Simulation summary

| Formula | Symmetry | Theory | Remark | Magnetic moment [μB per atom] |
|---|---|---|---|---|
| NaCuFe2S4 | I-4 | r²SCAN | - | 0.00 |
| TlPH4I4 | I41/a | HSE06+D3 | - | 0.00 |
| Li2SiO3 | Cmc21 | HSE | - | 0.00 |
| Hf3Ti2Co5As5 | R3m | r²SCAN | - | 0.00 |
| Ho5Tl3 | P63/mcm | GGA-PBE | 4f moments left out | 0.00 |
| BiSbO3 | R3m | GGA-PBE | - | 0.00 |
| CaSi2CN2 | Cc | r²SCAN | - | 0.00 |
| V2ReNi | Fm-3m | r²SCAN | - | 0.69 |
| Cs2AgMgF6 | P4/mmm | r²SCAN | - | 0.00 |
| KRuF4 | Cmcm | r²SCAN | - | 0.00 |
| Sr(ClO3)2 | Fdd2 | r²SCAN | - | 0.00 |
| Sm2MgPt2 | P4/mbm | r²SCAN | 4f moments left out | 0.00 |
| BiScO3 | R3c | r²SCAN+rVV10 | - | 0.00 |
| NaCuS | P4/nmm | GGA-PBE | - | 0.00 |
| MgBeS2 | I-42d | r²SCAN | - | 0.00 |
| LiFe3As2 | P4mm | GGA-PBE | - | 0.00 |
| NaPa(AsO4)2 | I-4m2 | r²SCAN | - | 0.00 |
| NpNiGa5 | P4/mmm | r²SCAN | - | 0.00 |
| CsDyCdSe3 | Cmcm | r²SCAN | 4f moments left out | 0.00 |
| CsCl-type CsBr | - | r²SCAN | - | 0.00 |
| Li2BO | P-3m1 | GGA-PBE | - | 0.00 |
| Ba2SiP4 | I-42d | LAK | - | 0.00 |
| RbMgAs | P4/nmm | HSEsol | - | 0.00 |
| Lu2HfRe5Al | C2 | r²SCAN | - | 0.00 |